First-principles data

Within SevenNet-0+D3(BJ) (machine-learned potential), the (010) surface of LiMgInO3 [Imm2] (4.3 Å film) is found to have a surface formation energy of 1.12 J m⁻².
Sc4ZnC2Bi [P-6m2, No. 187] was studied in PBEsol, where its average DOS within approximately ±0.2 eV of the Fermi level equals 0.673 states/eV per atom, its Hill shear modulus equals 43.81 GPa, its Young's modulus (Voigt–Reuss–Hill average) equals 112.6 GPa, its elastic stiffness constant C11 equals 185.2 GPa, its elastic stiffness constant C12 equals 63.74 GPa and its elastic stiffness constant C13 equals 44.51 GPa.
Within HISS, Ag2InAlTe4 [I-4, No. 82] is found to have a theoretical widest DOS gap near the Fermi level EF of 1.954 eV and a theoretical gap between the highest occupied and lowest unoccupied levels of 1.954 eV.
Sc3Se2S2 [C2/m, No. 12] was studied in PET-OMAD-S (machine-learned potential), where its bulk modulus equals 63 GPa.